ordered Nb2MoSi1.5Ge0.5 [Amm2, #38] | DFT-r2SCAN | average distance d_avg from Ge to the 9 nearest atoms 2.642 angstrom
ordered La2Y2Sn0.5Ge1.5O [Amm2, #38] | DFT-r2SCAN | average distance d_avg from Ge to the 9 nearest atoms 3.231 angstrom
Y3Ga2SnGe [Cm, #8] | DFT-r2SCAN | average distance d_avg from Ge to the 9 nearest atoms 3.039 angstrom | average distance d_avg from Sn to the 9 nearest atoms 3.118 angstrom
HfTa2SiGe [Pmc21] | DFT-r2SCAN | average distance d_avg from Ge to the 9 nearest atoms 2.688 angstrom
ordered PdPtNi2Si1.5Ge0.5 [Pm, #6] | DFT-r2SCAN | average distance d_avg from Ge to the 9 nearest atoms 2.512 angstrom | average distance d_avg from Si to the 9 nearest atoms 2.443 angstrom